First-principles data

compound  space group  method  remark  ratio of bulk modulus to shear modulus  vl [km s⁻¹]  transverse speed of sound [km s⁻¹]  average acoustic velocity [km s⁻¹]  ΘD [K]  minimum lattice contribution to the thermal conductivity [W/m·K]
Ba3SbAs  No. 14  r²SCAN+rVV10  -  2.07  3.02  1.64  1.83  158  0.30
TaCrNi6  No. 25  DFT-r2SCAN  metallic, and in good metals electrons carry most of the heat  2.48  5.63  2.88  3.23  426  1.2
rossite (CaV2O6·4H2O)  -  DFT-r2SCAN  -  2.58  5.28  2.67  2.99  414  1.3
Y2CoNi  Amm2  DFT-r2SCAN  metallic, and in good metals electrons carry most of the heat  2.46  4.19  2.15  2.41  262  0.63